amorphous In-Ga-Zn-O (In:Ga:Zn = 1:4:1), Ga atom (bonded to 4 O at 1.81 to 1.85 Å), defect-free, quenched sample 8 by LAK on r2SCAN geometries (remark: such values missed their lab check; a learned potential made the glass) → nuclear quadrupole coupling constant C_Q of ⁷¹Ga 14.0 MHz
α-cristobalite SiO2(101) surface with 4.9 single silanol groups per nm², band of the antisymmetric C-H stretch of CH3 bonded to N (the lower in wavenumber of 2 such; 7 modes per cell) at the reacting site after the step O-H* + Mo(NMe2)4 → O-Mo(NMe2)3* + HNMe2, 1.6 nm² cell by r2SCAN+rVV10 (remark: the product may have lower forms) → average interatomic distance in the bonds that stretch 1.099 angstrom, bond-projected interatomic force constant in Cartesian coordinates 28.3 eV/Å²
Ge, Sn_{Ge}-N_{Ge}, net spin 0 μB at charge +1 and 1 μB at charge 0 by DFT (r2SCAN) (remark: depends on the cell's size; such barriers missed their lab check, and real ones can be far lower) → Marcus barrier for electron capture in charge state +1 0.95 eV, classical hole trapping barrier from configuration-coordinate potential energy curves, defect charge 0 before capture 0.05 eV, Marcus activation energy for hole capture by the defect in charge state 0 0.06 eV
amorphous ZnSnO3, reaction Zn-O + HCl → Zn-Cl + H-O of one molecule with one Zn-O bond, lowest found in a search over such bonds by r2SCAN on r2SCAN+rVV10 geometries (remark: the same calculation in r2SCAN+rVV10 missed its lab check on reaction energies; a learned potential made the glass; the search is unsure in glasses with a metal; includes a lasting rearrangement of the glass) → net reaction energy E_rxn (reference: molecule in vacuum and empty glass matrix, negative values favorable) -0.23 eV
HfZrO4 (P21), Ta on Hf's site, an ordered alloy by DFT (r2SCAN) (remark: the spin is unsure) → unpaired electron count at charge -5 0.0
the reaction HCOOH* → CHOH* + O* on Rh(211) precovered with 1.7 acac per nm², 1.78 nm² cell, acac: acetylacetonate by rev-vdW-DF2 (remark: not checked against measurements) → ΔE_rxn (species adsorbed separately) -0.24 eV
Si-H scission in SiH2(CH3)-H, a cluster model of hydrogen-rich SiC or SiCO, by HF2⁻ in water, 3 further explicit waters, etchant at 1 mol/L, associative path by ωB97M-V/C-PCM//B3LYP-D4 (remark: this method missed its lab check; in ωB97M-V/SMD it lies below a neighboring minimum, so is no barrier from that side) → ΔG‡ of TS2 (Si–H scission with H transfer, 25 °C) measured from the separated reactants 78.5 kJ mol⁻¹
gas-phase dissociative electron attachment e⁻ + SiEt(OMe)3 → Si(OMe)3⁻ + C2H5 by CCSD(T)//ωB97X-D3(BJ) (remark: not checked against measurements) → thermodynamic threshold energy at 0 K 2.56 eV
the reaction Ni(EtCp)2* → Ni(EtCp)* + (EtCp)* on Ni(111) by harmonic transition-state theory on optB88-vdW//rev-vdW-DF2 (remark: the same calculation in rev-vdW-DF2 missed its lab check on barriers; only an estimate, as no saddle converged) → log10(k1/s⁻¹), forward step, T = 200 °C 6.3, log10(k1/s⁻¹), forward step, T = 300 °C 7.3, log10(k1/s⁻¹), forward step, T = 400 °C 8.0, log10 of the backward rate constant in site⁻¹ s⁻¹ at 300 °C and unit coverages -7.6, log10 γ at 300 °C, γ = reaction probability per gas-surface collision 0.0
rutile TiO2 (P4_2/mnm), Va_{O}-Ga_{Ti}, charge +2, spin 1/2, about C1 symmetry by DD-PBE0 on HSE06 geometries → integrated spin density summed over all Ga sites -0.01 electrons, integrated spin density summed over all O sites 1.06 electrons, integrated spin density summed over all Ti sites -0.05 electrons
bare Mo(110) surface, band of the Mo-F stretch of F bonded to Mo and W (mixed with the W-F stretch of F bonded to Mo and W; 2 modes per cell) at the reacting site after the step WF4* → WF3* + F* (earlier: WF6 dissociates at its bond to F, then the fragment gives F to the face), 1.1 nm² cell by DFT-PBEsol (remark: the product may have lower forms) → average interatomic distance in the bonds that stretch 2.150 angstrom
diffusion of the interstitial H along the Σ11 (113)[1-10] symmetric tilt grain boundary in fluorite NiSi2 by DFT (r2SCAN) (remark: not checked against measurements) → defect segregation energy, E_seg, from the NiSi2 bulk to the boundary (negative for attraction) -1.21 eV
amorphous In-Ga-Zn-O (In:Ga:Zn = 1:3:2), In atom (with a share of the trapped electrons; neighbours O at 2.28, 2.30, 2.31 and 2.40 Å; nearest metal Ga at 2.81 Å; 3.18 Å from the defect) at interstitial H (charge -1; as a hydroxyl; nearest metals Zn at 2.7 Å, Ga at 2.7 Å, Ga at 2.9 Å, In at 2.9 Å and Ga at 3.2 Å) by DFT (r2SCAN) (remark: not checked against measurements; a learned potential made the glass; metals trap two of the electrons, and in HSE06 such forms are almost never as stable as charge +1; without the cell's charged background, about 0.2 eV higher per unit of positive charge; with the core hole its sign may differ) → initial-state In 1s core-level shift (CLS) from the mean In binding energy in the defect-free film 0.26 eV, In 1s binding energy shift in the initial-state approximation, relative to the same atom without the defect -0.17 eV
second intermediate in the cleavage of the Si–O bond of the SiO2 cluster model Si(OH)F2-OSiH3 by OH⁻ in aqueous solution, 6 further explicit waters, etchant at 1 mol/L, associative path; at this point: adduct by B3LYP-D4/C-PCM → silicon–oxygen separation along the bond to the leaving group 1.666 angstrom
RuSi (ruthenium silicide) (Pm-3m), vanadium interstitial migration by DFT (r2SCAN) → Bader charge on V at the saddle point 0.58 e, V magnetic moment at the saddle point 0 Bohr magnetons, relaxation volume at the saddle point 25.0 Å³, d_min(V-Ru) at the TS 2.10 angstrom, d_min(V-Si) at the TS 2.11 angstrom
Pca21 Y:HfO2 (12.5% Y on the cation sublattice, 3.12% compensating V_O on the O sublattice, dopants filling adjacent (001) cation planes in sequence), stress-free, Hf28Y4O62 cell, uniform polarization reversal with oxygen crossing the cation planes, through Pbcm by HSE06 on r2SCAN+rVV10 geometries (remark: not checked against measurements; a more distorted form of the stress-free polar phase is lower; includes an atom's hop to another site) → switching barrier Eb 197.2 meV per formula unit